DFT results

## Cu (copper) in Fm-3m, cubic, Ti–Ti solute pair (both atoms on Cu lattice sites), supercell, N_sites = 108
PBEsol on rescaled r2SCAN geometries results
remark: the same calculation in r2SCAN missed its lab check on indium's pairs in Cu and Ag; the interaction reaches far, so further shells and periodic images may matter
binding energy of the lowest-energy configuration found (positive = attractive): 0.103 eV